First-principles data

Formula; Space group; System; Functional; Electronic density of states near the Fermi level (within about 0.4 eV) [states/eV per atom]
YScSe2; R3m, rhombohedral; neutral Y vacancy, 28-atom supercell; r2SCAN+SOC; 0.407